Compound	System	Method	Remark	Quadrupole coupling C_Q of ¹¹⁵In [MHz]
amorphous InGaZnO4 (cooled at 3 K/ps)	In atom (bonded to 6 O; 3.85 Å from the defect) at an O vacancy holding one H (charge -1; as H on metal; the missing O was bonded to 2 In and 1 Ga; nearest metals Ga at 1.5 Å, In at 1.8 Å, In at 2.3 Å, Zn at 3.1 Å and Zn at 3.2 Å)	HSE06 on r2SCAN geometries	such values missed their lab check, which had only other elements; a learned potential made the glass; it may ionize in a larger cell; metals trap two of the electrons, and in HSE06 such forms are almost never as stable as charge +1	-208